Calculated properties

Task: estimate the vdW-DF-cx result for a (10-10) slab of hexagonal CdTe (15.8 Å thin film) (remark: doubtful: it includes the strain energy of another functional's geometry).
Answer: specific surface energy 0.31 J/m^2

Task: estimate the HSE06 result for orthorhombic W3TaMo2Al2 (No. 25).
Answer: computed energy band gap 0.00 eV

Task: estimate the TPSSh result for cubic Ba4Sr4SiGe3 (No. 215).
Answer: computed energy band gap 0.49 eV

Task: estimate the vdW-DF-cx result for a neutral Ti interstitial in ZrTi3O8 (P-4m2) (48-atom cell, from the pure elements) (remark: doubtful: it includes the strain energy of another functional's geometry).
Answer: formation energy -0.43 eV

Task: estimate the r2SCAN+rVV10 result for a V(Bi)⁰ center in a sheet of NiBi2F8 (periodic cell with 33 atoms) (remark: doubtful).
Answer: ionisation energy 8.07 eV

Q: What does PET-MAD-S 1.6+D3(BJ) (machine-learned potential) give for a 2D sheet of monoclinic In5GaTeSe5 (No. 8) (number of layers: 1)?
A: The cleavage energy is 0.28 J/m^2.

Q: What does r2SCAN give for monoclinic Sc2Mn2CoAl (No. 12)?
A: The magnetic moment per atom is 0.64 μ_B/atom.

Q: What does r2SCAN give for YSc2N3 (P21/m)?
A: The lattice parameter a is 5.694 Å, the unit cell dimension b is 3.278 Å and the unit-cell edge length c is 8.027 Å.

Q: What does r2SCAN0 give for rhombohedral In3Al2PSb4 (No. 160)?
A: The computed width of the largest electronic gap close to EF is 1.121 eV and the computed energy gap between occupied and unoccupied states is 1.121 eV.

Q: What does MACE-MPA-0 (machine-learned potential) give for orthorhombic Li8SnGeO8 (No. 38)?
A: The V/N is 10.6 A^3/atom.

Q: What does rVV10 give for a sheet of InSbS3 (C2/m) (1 layer)?
A: The ionisation energy is 6.08 eV.

Task: estimate the r2SCAN result for a neutral Cu-on-Hf antisite in Hf3PtCu2Zn3 (P31m) (27-atom cell).
Answer: average outward breathing displacement of the defect's nearest neighbours -0.042 Å and maximum atomic displacement in the host lattice 0.162 Å

Task: estimate the HSEsol result for the (110) surface of MgSc2Fe (P4/mmm) (6.6 Å film) (remark: doubtful: it includes the strain energy of another functional's geometry).
Answer: specific surface energy 1.81 J/m^2

Task: estimate the AM05 result for a (100) film of Nb2Au (about 8 Å thick, with Ta for the outermost Nb).
Answer: average DOS within approximately ±0.2 eV of the Fermi level 0.774 states/eV per atom

Q: What does PET-OMat-S (machine-learned potential) give for a Na(Si) center in hexagonal SiO2 (No. 182) (1 out of 12) (remark: doubtful: the cell's symmetry or starting geometry may have kept it from a lower structure)?
A: The substitution energy is 10.92 eV.

Q: What does vdW-DF3-opt2 give for monoclinic YCuSe2 (No. 10)?
A: The E_form is -1.24 eV atom⁻¹.

Q: What does r2SCAN+D3(BJ) give for a (001) slab of orthorhombic Nb6Mo5Pt (No. 71) (20.3 Å thin film)?
A: The electron work function is 4.64 eV.

Q: What does HSE12+SOC give for a (110)-oriented film of HfTiNbSn (~12 Å thick)?
A: The electron work function is 4.50 eV.

Q: What does HSE06 give for a Sr(Mg)⁰ center (site 1 of 3) in tetragonal SrMg6Al2 (No. 123) (relative to the pure elements, supercell of 72 atoms) (remark: doubtful: it includes the strain energy of another functional's geometry)?
A: The formation energy is 0.85 eV.

Task: estimate the rev-vdW-DF2 result for a Nb(Zr) center in rhombohedral ZrInSeS (No. 160) (1 out of 7).
Answer: average DOS within approximately ±0.4 eV of the Fermi level 0.426 states/eV per atom

Q: What does r2SCAN give for a V(As)⁰ center (next to 4 In) in trigonal ordered In0.625Ga0.375As (No. 156) (periodic cell with 32 atoms) (remark: doubtful)?
A: The total spin moment per cell is 0.339 μ_B and the highest spin moment of any atom is 0.025 μ_B.

Task: estimate the PBEsol result for the (100) surface of Mo2Ge3 (C2/m) (11.1 Å film).
Answer: electron work function 4.86 eV

Q: What does PET-MAD-S 1.6 (machine-learned potential) give for SrRh2Zn (R-3m) (remark: without LO-TO splitting)?
A: The highest Γ-point phonon frequency is 247 cm⁻¹.

Task: estimate the PBEsol result for a Pt(Ni) center in cubic CeNi2 (No. 227) (1 out of 16).
Answer: average DOS within approximately ±0.4 eV of the Fermi level 2.195 states/eV per atom

Task: estimate the PET-OMAD-S (machine-learned potential) result for trigonal Hf6In2N (No. 164).
Answer: lowest optical-branch frequency at the BZ center (negative for an imaginary mode) 72.49 cm⁻¹

Task: estimate the PBEsol result for a (110) slab of orthorhombic CaInBr3 (No. 63) (8.0 Å thin film).
Answer: ionisation energy 5.82 eV

Task: estimate the PET-OMat-S (machine-learned potential) result for an Al(Si) center (site 1 of 3) in trigonal GeSi5C5Sn (No. 143) (1 out of 15).
Answer: substitution energy 0.44 eV

Task: estimate the HSE06 result for a V(Co)⁰ center in cubic YMnCo4 (No. 216) (periodic cell with 24 atoms) (remark: doubtful).
Answer: total spin moment per cell 41.8 μ_B

Task: estimate the HSE06 result for a F(i)⁰ center in rhombohedral In4GaAl2As7 (No. 160) (relative to the pure elements, supercell of 42 atoms) (remark: doubtful: it includes the strain energy of another functional's geometry).
Answer: formation energy -2.00 eV

Task: estimate the vdW-DF-C09 result for La6C2N (C2/m).
Answer: average DOS within approximately ±0.2 eV of the Fermi level 0.762 states/eV per atom

Task: estimate the r2SCAN+rVV10 result for orthorhombic CaCu3O4 (No. 65).
Answer: highest spin moment of any atom 0.573 μ_B

Q: What does Stillinger-Weber (force field) give for monoclinic CdHgZn2Te4 (No. 6)?
A: The bulk modulus B is 48 GPa.